DFT results

- rhombohedral MgPt(BO3)2 [No. 148], at 600 K: DFT-r2SCAN frequency at 50% cumulative lattice thermal conductivity for 100 nm grains 112 cm-1, frequency at 90% cumulative lattice thermal conductivity for 100 nm grains 285 cm-1
- Ca3VN3 [Cmcm], at 300 K: DFT-r2SCAN frequency at 50% cumulative lattice thermal conductivity for 100 nm grains 117 cm-1, frequency at 90% cumulative lattice thermal conductivity for 100 nm grains 276 cm-1
- ν-DyBO3 [P-1], at 300 K: DFT-r2SCAN frequency at 50% cumulative lattice thermal conductivity for 100 nm grains 68 cm-1, frequency at 90% cumulative lattice thermal conductivity for 100 nm grains 218 cm-1
- rhombohedral GaGeSe [No. 166], at 300 K: r2SCAN+rVV10 frequency at 50% cumulative lattice thermal conductivity for 100 nm grains 70 cm-1, frequency at 90% cumulative lattice thermal conductivity for 100 nm grains 123 cm-1
- GaNbO4 [C2/m], at 600 K: DFT-r2SCAN frequency at 50% cumulative lattice thermal conductivity for 100 nm grains 96 cm-1, frequency at 90% cumulative lattice thermal conductivity for 100 nm grains 421 cm-1
- rhombohedral RbGdSe2 [No. 166], at 300 K: r2SCAN+rVV10 frequency at 50% cumulative lattice thermal conductivity for 100 nm grains 59 cm-1, frequency at 90% cumulative lattice thermal conductivity for 100 nm grains 130 cm-1
- triclinic MgGa2Te2Se2 [No. 1], at 300 K: r2SCAN+rVV10 frequency at 50% cumulative lattice thermal conductivity for 100 nm grains 42 cm-1, frequency at 90% cumulative lattice thermal conductivity for 100 nm grains 86 cm-1
- orthorhombic Sr3MgGeN4 [No. 52], at 600 K: DFT-r2SCAN frequency at 50% cumulative lattice thermal conductivity for 100 nm grains 59 cm-1, frequency at 90% cumulative lattice thermal conductivity for 100 nm grains 312 cm-1